Computed values

[MS-B86bl] ScCoTiSi2 (C2/m): DOS within ~0.2 eV of EF = 0.532 states/eV per atom
[DFT (r2SCAN)] CuTa (No. 221) (remark: doubtful): ⟨vF⟩ = 3.352 10⁵ m/s
[DFT (r2SCAN)] Pt2CoMgB (No. 123), same cell size and shape as MgCoNi2B: average nearest-neighbor distance = 2.058 Å, mean Pt-site bond distance (CN = 2) = 1.909 Å
[PBEsol+D3] CaBaSbH (No. 186): calculated VBM–CBM gap = 1.51 eV
[DFT (PBEsol)] PbBi2CuO6 (No. 146): ρ = 9.406 g/cm³, average nearest-neighbor distance = 2.125 Å, length of lattice vector a = 5.773 Å, cell parameter along the c axis = 28.80 Å, mean Cu-site bond distance (CN = 6) = 2.051 Å
[DFT (LDA)] SrBi2O4 (C2/m), at 2 GPa (remark: doubtful): hole effective mass (harmonic mean over directions) = 1.668 m_0
[hybrid DFT (HSE06)] Pb2Ir (No. 225): calculated VBM–CBM gap = 0.00 eV
[HSE12s] HfZr4SiN2 (No. 187): average volume per atom = 16.5 Å^3/atom